Q: What does r2SCAN give for cubic V2Y2O7 [Fd-3m, #227]?
A: The bulk modulus is 211 GPa.